{"compound": "TiN/o-Hf0.5Zr0.5O2/TiN stack in short circuit ((001)-oriented Pca2_1 film, Ti-terminated (111) electrodes)", "system": "8 cation planes thick, ordered alloy, rock-salt TiN strained to fit the film, abrupt single-domain model, polarization counted from cubic fluorite, polarized from bottom to top, with one O vacancy between cation planes 4 and 5 from the bottom, on a site that is fourfold in the bulk, one per 79 Å², neutral cell", "method": "r2SCAN+rVV10", "remark": "not checked against measurements; the film became distorted at an interface", "distance from the emptied site to the nearest Zr (after relaxation) [Å]": 2.11, "distance from the emptied site to the nearest O (after relaxation) [Å]": 2.40, "distance from the emptied site to the nearest Hf (after relaxation) [Å]": 2.24}
{"compound": "ferroelectric orthorhombic (Pca2_1) Hf0.5Zr0.5O2(111) sandwiched between short-circuited Rh(111) electrodes", "system": "6 cation planes thick, ordered alloy, fcc Rh strained to fit the film, abrupt single-domain model, polarization counted from cubic fluorite, polarized from bottom to top, with one O vacancy just under cation plane 6 from the bottom (by its place in the cubic fluorite), on a site that is threefold in the bulk, one per 45 Å², neutral cell", "method": "r2SCAN+rVV10", "remark": "not checked against measurements", "distance from the emptied site to the nearest Zr (after relaxation) [Å]": 2.20, "distance from the emptied site to the nearest O (after relaxation) [Å]": 2.10, "distance from the emptied site to the nearest Hf (after relaxation) [Å]": 2.14}